Computed values

1. SiO₂(101) (α-cristobalite, 4.9 single silanols/nm²), reaction O-H* + BCl3 + MeNH2 → O-BCl2* + MeNH2·HCl (first ligand exchange), simulation box cross-sectional area: 1.63 nm2: HSE06-D3(BJ)//r2SCAN+rVV10 with a ωB97M-V cluster correction (remark: not checked against measurements) co-adsorption energy of both molecules before reaction (negative if bound) -2.32 eV, reaction energy (from the separated reactants to the separated products) -1.14 eV, reaction energy (from the separated reactants to the adsorbed products, before desorption) -2.61 eV, desorption energy of the gaseous product 1.47 eV